Crystal	System	Functional	Remark	Result
amorphous HfO2	reaction Hf-O + H2 → Hf-H + H-O of one molecule with one Hf-O bond, at one 2.35 Å bond picked for a low transition state, with the attacked Hf bonded to 6 O, and the leaving O to 3 Hf at angles of 101° and 139° to the bond	rev-vdW-DF2 on r2SCAN+rVV10 geometries	barely checked against measurements; a learned potential made the glass; probably about 0.2 eV too low, to judge by coupled cluster on molecules; the search is unsure in glasses with a metal	ETS (vs. free gas + empty glass) 0.88 eV; activation energy relative to the molecule's lowest-energy state next to the bond 0.33 eV
amorphous SiBCN containing 8 atomic percent hydrogen (modeled as Si28B24N54C8H10)	reaction Si-C + HF → Si-F + H-C of one molecule with one Si-C bond, at one 1.9 Å bond picked for a low transition state, with the attacked Si bonded to 3 N and 1 C, and the leaving C to 2 B and 2 Si at angles of 91°, 109° and 118° to the bond, in the product	r2SCAN+rVV10	the glass is a bond-switching model; the molecule splits at another bond first; the attacked bond doesn't fully break	q_Bader(attacked Si) 3.06 e; Bader charge on the leaving C atom -2.09 e; Bader charge of the molecule-derived F -0.87 e; transferred-H Bader charge 0.06 e
gas-phase reaction InCl2(NiPr2) → InCl2(NHiPr) + propene	-	ωB97M(2)//PBE0-D3(BJ)	not checked against measurements	enthalpy of activation at 298 K (one step) 271.7 kJ mol⁻¹
otherwise adsorbate-free GaN(10-10) surface	reaction OH* → O* + H* (decomposition of an adsorbed fragment; the group's H moves to a surface N atom that is three or more bonds from its site, and its O atom bonds to a surface Ga atom that is two bonds from its site) at two bonded surface atoms (Ga-OH and N-H), 1.32 nm² cell	r2SCAN+rVV10	-	ZPVE correction to the activation barrier -0.02 eV; zero-point vibrational energy (ZPVE) correction to the reaction energy 0.01 eV
W(110) with 25% of its top-layer atoms replaced by Zr	-	GGA-PBEsol	the added element's arrangement is assumed	E_vac − EF 4.48 eV
Gd-doped wurtzite AlN with Gd on 25% of cation sites	stress-free, one quasi-random Al36Gd12N48 cell, uniform polarization reversal through the layered hexagonal structure	HSE06 on r2SCAN+rVV10 geometries	not checked against measurements	polarisation switching barrier 272.4 meV per formula unit
amorphous multicomponent oxide with In, Ga and Zn cations in a mole ratio of 1:1:2	Ga atom (bonded to 4 O; 2.62 Å from the defect) at interstitial H (charge -1; as a hydroxyl; nearest metals Ga at 2.3 Å, Zn at 2.4 Å, Zn at 2.5 Å, Ga at 2.6 Å and In at 2.8 Å)	r²SCAN	not checked against measurements; a learned potential made the glass; metals trap two of the electrons, and in HSE06 such forms are almost never as stable as charge +1; includes a lasting rearrangement of the glass; without the cell's charged background, about 0.2 eV higher per unit of positive charge; with the core hole its sign may differ	initial-state Ga 1s binding energy relative to the average for gallium in the defect-free film -0.16 eV; initial-state contribution to the Ga 1s binding energy shift, referenced to the same atom with no defect present -0.22 eV
amorphous multicomponent oxide with In, Ga and Zn cations in a mole ratio of 1:3:2	Zn atom (bonded to 4 O; 3.85 Å from the defect) at an O vacancy (charge +2; the missing O was bonded to 1 In, 1 Ga and 1 Zn; nearest metals Zn at 2.4 Å, In at 2.5 Å, Ga at 2.8 Å, Zn at 3.1 Å and Zn at 3.3 Å)	r²SCAN	not checked against measurements; a learned potential made the glass; without the cell's charged background, about 0.2 eV higher per unit of positive charge; with the core hole its sign may differ	initial-state Zn 1s binding energy relative to the average for zinc in the defect-free film 0.30 eV; initial-state contribution to the Zn 1s binding energy shift, referenced to the same atom with no defect present 0.07 eV